Simulation summary

With r2SCAN, we obtain for tetragonal CuAg3 in P4/nmm a volume of 16 Å³/atom.
With BLYP+D3(BJ), we obtain for cubic BiAlPbBaO6 in F-43m a volume of 14 Å³/atom.
Calculations on tetragonal Al7CaSr2 in P-4m2 with SevenNet-0 (machine-learned potential) yield a volume of 25 Å³/atom.
Calculations on hexagonal Sn5NiY3 in P-62m with r2SCAN yield a volume of 24 Å³/atom.
Calculations on monoclinic Pb7MgSeS7 in Cm with PBEsol yield a volume of 25 Å³/atom.
With r²SCAN-L, we obtain for rhombohedral HfGaAlMgO6 in R3 a volume of 10 Å³/atom.
Calculations on Zr3MnAl3Si2 in P-62m with r²SCAN+rVV10 yield a volume of 17 Å³/atom.
Calculations on monoclinic Bi2SbGaTe6 in Pm with r²SCAN+rVV10 yield a volume of 33 Å³/atom.
With r2SCAN, we obtain for orthorhombic Cu3Ag2 in Fmmm a volume of 14 Å³/atom.
Calculations on monoclinic HgCd4SeTe4 in Cm with PET-MAD-S 1.6 (machine-learned potential) yield a volume of 34 Å³/atom.
Calculations on Ta2CoAl3 in R-3m with r2SCAN yield a volume of 15 Å³/atom.
Calculations on monoclinic W4Nb in C2/m with PET-OMAD-S (machine-learned potential) yield a volume of 16 Å³/atom.
With GFN1-xTB (tight binding), we obtain for monoclinic GaAlInP2As in C2 a volume of 23 Å³/atom.
Calculations on Ba2Mg2Au2SiGe3 in C2 with PET-MAD-S 1.6 (machine-learned potential) yield a volume of 23 Å³/atom.
With BEEF-vdW, we obtain for monoclinic Ti4MgCa3O12 in Pm a volume of 11 Å³/atom.
With r2SCAN, we obtain for monoclinic Cd2Cu4Si2Te3Se5 in Cm a volume of 25 Å³/atom.
With r2SCAN, we obtain for FeCoNi3 in Cmcm a volume of 11 Å³/atom.
Calculations on SrRhZnIn in R3m with PBEsol yield a volume of 24 Å³/atom.
With PET-OMat-S (machine-learned potential), we obtain for monoclinic Zn2CdMgSe4 in Cm a volume of 26 Å³/atom.
With r2SCAN, we obtain for tetragonal Pd5Fe4 in I4/mmm a volume of 14 Å³/atom.
Calculations on orthorhombic Ti3WO8 in Immm with r2SCAN yield a volume of 11 Å³/atom.
With HSE06, we obtain for Zn2Ga2N2SO in Pm a volume of 13 Å³/atom.
Calculations on monoclinic In8Te2Se3S3 in Cm with SevenNet-l3i5+D3(BJ) (machine-learned potential) yield a volume of 30 Å³/atom.
With PBEsol, we obtain for tetragonal FeCs2H4 in I4/mmm a volume of 23 Å³/atom.